Calculated properties

With r²SCAN on r²SCAN+rVV10 geometries, we obtain for an O atom (in C2H5O; bonded to C, and to Si of the surface) of reacted Si(OEt)4 (split into C6H15O3Si (on O) and C2H5O (on Si)) on dried amorphous SiO2 substrate with exposed, strained silicon sites and 1.4 × 10¹⁴ free OH groups per cm² (coverage 0.69 per nm²) (remark: one small patch, and a learned potential made the glass; the surface is metastable, as it has a lower form; other products may be lower) a Bader charge of O (ground state) of -1.40 e, a Bader charge of O (with the core hole, counting its charge) of -0.80 e and an adsorbate's gain of Bader electrons with the core hole (which overstates the charge transfer) of 0.15.